Simulation summary

LC-ωPBE-D3(BJ)/SMD//B3LYP-D4 with no outer waters gives the aqueous conversion of [In(C5H7O2)(H2O)4]²⁺ (octahedral, singlet, ligand bound by 2 carbonyl O) to [In(C5H7O2)(H2O)5]²⁺ (capped trigonal prismatic, singlet, ligand bound by 2 carbonyl O) (balanced by liquid water; ligand, in any protonation state: acetylacetonate) (remark: not checked against measurements; a structure keeps a stray imaginary mode) a standard Gibbs energy change at 25 °C of 22.7 kJ/mol.
r2SCAN+rVV10 gives the reaction Zr-O + H2 → Zr-H + H-O of one molecule with one Zr-O bond in glassy ZrO2 (attack on Zr bonded to 7 O, cleaving one typical 2.12 Å bond to O that links 3 Zr, at 107° and 108° to that bond) (remark: this method missed its lab check on reaction energies; a learned potential made the glass; other bonds change too; the search is unsure in glasses with a metal; the attacked bond doesn't fully break) a reaction energy (from the free gas and the empty glass, negative if favourable) of 1.55 eV.
DFT-PBEsol gives YPd2Ge in Pnma (structure relaxed with r2SCAN, axes chosen so that a > b > c) a ballistic conductance per area (across the (111) plane) of 0.229 ×10¹⁵ S/m².
RPBE ΔSCF on r2SCAN+rVV10 geometries gives a C atom (bonded to H, 2 C and Pt) of intact adsorbed Pt(MeCp)Me3 on clean Ir(111) (at a coverage of 0.98/nm²) (remark: its lab check passed, but had no case like this) a core-level C 1s binding energy (from the Fermi level, calibrated to one measured line) of 284.01 eV.
B2GP-PLYP-D3(BJ)//ωB97X-D3(BJ) gives the gas-phase ion-pair formation e⁻ + GeH2(NHMe2) → GeH(NHMe2)⁺ + H⁻ + e⁻ (remark: not checked against measurements) a thermochemical threshold energy at 0 K of 8.45 eV.
rev-vdW-DF2 predicts that the reaction Ru(CH2CHCH2)2* + H* → Ru(CH2CHCH2)* + CH3CHCH2* on the Ru(0001) surface (remark: this method missed its lab check; the barrier may be far too high, as the path may not begin at the reactant's lowest pose) has an activation barrier from the separately adsorbed reactants of 1.57 eV.
LC-ωPBE-D3(BJ)/SMD//B3LYP-D4 predicts that the reaction of water with SiF3-OGe(OH)3 (SiGe oxide cluster model) that breaks the Si–O bond in aqueous solution (associative pathway in pure water, 3 extra explicit H2O) (remark: this method missed its lab check) has a Gibbs energy of the reactant complex relative to the separated reactants (25 °C) of 8.8 kJ/mol, a Gibbs energy of the first transition state relative to the separated reactants (Si-O forms, 25 °C) of 24.3 kJ/mol, a Gibbs energy of the first intermediate relative to the separated reactants (adduct, 25 °C) of 8.9 kJ/mol, a Gibbs energy of the second transition state relative to the separated reactants (H transfer, 25 °C) of 16.4 kJ/mol, a Gibbs energy of the second intermediate relative to the separated reactants (adduct, 25 °C) of 2.3 kJ/mol and a Gibbs energy of the third transition state relative to the separated reactants (H transfer, 25 °C) of 17.4 kJ/mol.
B2GP-PLYP-D3(BJ)//ωB97X-D3(BJ) predicts that the gas-phase dissociative ionization e⁻ + ZnHEt → ZnH⁺ + C2H5 + 2 e⁻ (remark: not checked against measurements) has a thermochemical threshold energy at 0 K of 10.68 eV.
DFT-r2SCAN gives N on O's site in amorphous InGaZnO4 of low density (4.75 g/cm³) (at an O site originally bonded to Zn at 1.95 Å, Zn at 2.00 Å, Zn at 2.05 Å, In at 2.06 Å, Fermi level at the conduction band minimum, against ½N2 and ½O2) (remark: a learned potential made the glass; not checked against measurements, and a related check on crystals missed; one site in one model) a formation energy (charge +1) of 5.41 eV and a formation energy (charge -1) of 4.32 eV.
r2SCAN+rVV10 predicts that HfI4/fluorinated m-HfO2(-111) (18.3 F nm⁻²) (molecular adsorption, coverage 0.76 nm⁻²) (remark: the surface is metastable, as it has a lower form; at best metastable, as a reacted form is lower in r2SCAN+rVV10; a bond of the surface opens) has a deformation energy of the surface of 1.94 eV, a deformation energy of the adsorbate of 1.56 eV, an interaction energy of the deformed adsorbate and surface of -4.50 eV, a nonlocal dispersion term of the adsorption energy of -0.77 eV, a zero-point energy change on adsorption of 0.02 eV and a highest harmonic wavenumber of the adsorbate of 222 cm-1.
transition-state theory with Eckart tunneling on PW6B95-D3(BJ)//ωB97X-D3(BJ) gives the gas-phase abstraction reaction of H atoms with HfF4 to give HfF3 and HF (remark: not checked against measurements; strong spin-orbit coupling is left out) a log10 of the rate constant in cm³ molecule⁻¹ s⁻¹ (100 °C, high-pressure limit) of -23.4, a log10 of the rate constant in cm³ molecule⁻¹ s⁻¹ (200 °C, high-pressure limit) of -20.6, a log10 of the rate constant in cm³ molecule⁻¹ s⁻¹ (300 °C, high-pressure limit) of -18.7 and a log10 of the rate constant in cm³ molecule⁻¹ s⁻¹ (400 °C, high-pressure limit) of -17.4.
PBEsol on r2SCAN+rVV10 geometries gives N in place of O at the 180° domain wall on (11-20) in R3c LiNbO3 (the Y wall, charge -1, defect at (0.25, 0.625, 0.875) of the non-polar parent's rhombohedral cell, one defect per 82 Å² of wall) (remark: not checked against measurements; the two domains differ here, though by symmetry they shouldn't; uncorrected for its images' field, which can attract the wall) a binding energy to the wall (positive if they attract) of 0.147 eV and a size of its energy difference between the two domains of 0.032 eV.
HSE06 on r2SCAN+rVV10 geometries gives wurtzite AlN with Gd on 16.7% of the cation sites (stress-free, one quasi-random Al40Gd8N48 cell) (remark: this method missed its lab check; 4f levels left out) a theoretical band gap (counting any defect levels) of 4.45 eV.
r2SCAN+rVV10 gives the reaction MoCl5 → MoCl4* + Cl* at a full inhibitor layer of iodoethane (bound by EtI + H* → C2H5* + HI; 4.5 per nm²), less one molecule per cell, on amorphous Al2O3 with 7.2 OH per nm² (1.11 nm² cell) (remark: not checked against measurements; a product has no bond to the surface, and might desorb; a surface atom is drawn up, over an unknown barrier; one patch of a glass that a learned potential made; other bonds change too; the slab has a lower form) a reaction energy (from the separated reactants to the adsorbed products) of -1.97 eV.
harmonic transition-state theory on rev-vdW-DF2 gives the reaction Ru(dmbd)(CO)* → Ru(CO)* + dmbd* on Ru/Si-terminated CsCl-type RuSi(110) (dmbd: 2,3-dimethylbutadiene) (remark: this method missed its lab check on barriers) a log10 of the forward rate constant in s⁻¹ (200 °C) of -5.8, a log10 of the forward rate constant in s⁻¹ (300 °C) of -2.2, a log10 of the forward rate constant in s⁻¹ (400 °C) of 0.3 and a log10 of the backward rate constant in s⁻¹ (300 °C, per site at unit coverages) of 7.0.
DD-r2SCAN gives gallium substituting for silicon in β-silicon nitride (lowest-energy configuration for each charge state) (remark: the supercell may bias an open shell's anisotropy; not checked against measurements) a slope of the formation energy with tensile biaxial strain in the (001) plane (charge 0) of -222 meV/%, a slope of the formation energy with tensile strain under uniaxial stress along [100] (charge 0, minimum over orientations) of -81 meV/% and a slope of the formation energy with tensile strain under uniaxial stress along [100] (charge 0, maximum over orientations) of -33 meV/%.